| formula | symmetry | case | method | calculated band gap [eV] | lab value |
|---|---|---|---|---|---|
| S2 Sn1 | Fd-3m, #227 | at 2 GPa | HSE06 | 2.09 | S2 Sn1 (hexagonal, P-3m1) at ambient pressure: band gap = 2.22 eV (300 K) |
| HfZr2TiO8 | C222 | -3% biaxial strain in the (010) plane | GW (G0W0@r²SCAN) | 5.37 | - |